DFT results

At the LDA level, Mg3TiRh4 (P4/mmm) shows an electronic density of states near the Fermi level (within about 0.2 eV) of 0.374 states/eV per atom.